Calculated properties

methyl-terminated amorphous SiO2 with residual OH (2.8 Si-CH3 and 1.4 OH per nm²), a model of SiOCH, reaction O-H* + SiH2I2 → O-SiHI2* + H2, 1.45 nm² cell by HSE06-D3(BJ)//r2SCAN+rVV10 (remark: r2SCAN+rVV10 missed its lab check on barriers; one patch of a glass that a learned potential made; the slab may have a lower form) => barrier height measured from the adsorbed state 1.60 eV, apparent activation energy relative to the separated reactants 0.76 eV
otherwise Cl-covered Si(001)-2×1, reaction PCl3(g) → PCl2* + Cl* (dissociative adsorption) at the two atoms of one dimer (bare Si and bare Si), 2.36 nm² cell by HSE06-D3(BJ)//r2SCAN+rVV10 with a ωB97M-V cluster correction (remark: r2SCAN+rVV10 missed its lab check on barriers) => intrinsic activation energy (adsorbed state to transition state) 0.27 eV, energy of the transition state with respect to the infinitely separated reactants -0.60 eV, activation barrier for the reverse reaction 2.30 eV, overall barrier Eb (biggest climb from any state to a downstream state in the energy diagram) 0.27 eV
Si0.5Ge0.5(100) (2×1) reconstruction with one F on each atom of the dimers, etch step (*Ge)SiF3 + HF(g) → *GeH + SiF4(g) (HF breaking the last Si-Ge back bond; once the site has reacted with 2 F2), at a site where one Si atom starts bonded to F at 1.56, F at 1.59, F at 1.59, Ge at 2.36 Å, 1.22 nm² cell by HSE06-D3(BJ)//r2SCAN+rVV10 with a ωB97M-V cluster correction (remark: r2SCAN+rVV10 missed its lab check on barriers; a higher saddle may lie on the way; one random arrangement of the alloy; other bonds change too; the saddle covers only a later part of the step) => reaction barrier with respect to the path's starting point 1.28 eV, ETS relative to the separated reactants 0.45 eV